## BiO2 in C2/c
DFT (PBEsol) results
static dielectric constant: 30.3

## LiAuTe in P63mc
DFT (PBEsol) results
formation energy: -0.51 eV per atom

## Zr₃Te₂ in I4/mmm
r2SCAN+D3(BJ)-ATM results
volume: 25.7 Å³ per atom

## IrNi₂ZnB in P4/mmm
PET-OMat-S (machine-learned potential) results
lowest optical phonon at the zone centre (negative if imaginary): 84.41 cm⁻¹

## Li₈PoTe₃ in Pm3̄m
r2SCAN+rVV10 results
energy of mixing from Li2Po and Li2Te in the Fm-3m structure: 2.525 meV/atom

## Ag₂SnCl₆ in R3̄
r2SCAN meta-GGA results
remark: doubtful: two programs disagree under PBEsol
hole mass (harmonic mean over directions): 3.972 m_e

## MgHg₂Se₂Te in Imm2
TM results
remark: doubtful: it includes the strain energy of another functional's geometry
formation energy: -0.40 eV per atom

## NbPtIr₄ in F4̄3m
r2SCAN meta-GGA results
density of states within about 0.2 eV of the Fermi level: 1.129 states/eV per atom

## Nb2MoAl in P42/mmc, on the lattice of V2MoAl
r2SCAN meta-GGA results
resistivity from phonons at 300 K (in the basal plane): 61.33 μΩ cm
resistivity from phonons at 300 K (along c): 85.43 μΩ cm
electron-phonon coupling constant λ: 1.178
electrons' mean free path at 300 K: 1.774 nm

## Sb₄SeTe₅ in C2/m
rVV10 results
bulk modulus: 35 GPa

## PtRh in P4/mmm
PET-MAD-S 1.6 (machine-learned potential) results
volume: 14.5 Å³ per atom

## Cd4Cu in I4/mmm, on the lattice of Au4Cu
r2SCAN+SOC results
density of states within about 0.2 eV of the Fermi level: 0.281 states/eV per atom